First-principles data

Compound; Space group; Case; Functional; Remark; Result
In4GaBAs6; P1; neutral As vacancy (site 5 of 6), 36-atom cell, from the pure elements; DFT (r2SCAN); -; E_f 1.64 eV
RuMo8 (1 1 0); I4/mmm; d_slab = 19.8 Å; DFT (PBEsol); -; DOS within ~0.2 eV of EF 1.031 states/eV per atom
Mg3PdZn; -; (110) film, about 9 Å thick (on the ordered crystal's own axes); hybrid DFT (HSE06); -; DOS within ~0.2 eV of EF 0.318 states/eV per atom
BiAgSrSe3 (0 1 0); P21/m; d_slab = 10.4 Å; DFT (r2SCAN); -; electron affinity 3.88 eV
CuTi3; P4/mmm; -; SOGGA; -; "DOS within ~0.2 eV of EF 0.951 states/eV per atom; average band velocity magnitude at EF 2.133 10⁵ m/s"
Ni4CoFe2; I4/mmm; -; BEEF-vdW; -; theoretical VBM–CBM gap 0.00 eV
ordered Ta1.5Nb0.5Ru; Amm2; -; vdW-DF3-opt2; doubtful: the average over energy may be far from the value at the Fermi level itself, and can even change the other way; DOS within ~0.4 eV of EF 0.830 states/eV per atom
MgCd5S2Te4; Cm; neutral Te vacancy (site 3 of 4), 24-atom cell, from the pure elements; PET-OMat-S+D3(BJ) (machine-learned potential); -; E_f 2.32 eV